WGe (P4/nmm), (001) surface, slab: large
functional: r2SCAN
r²SCAN adsorption energy of H2O: -0.17 eV
r²SCAN adsorption energy of NH3: -0.35 eV
ΔE_ad(H2O) − ΔE_ad(NH3) from DFT with r²SCAN: 0.19 eV

Sc2Ti3N6 (C2/m, No. 12)
functional: r2SCAN
atomic volume: 11.0 A^3/atom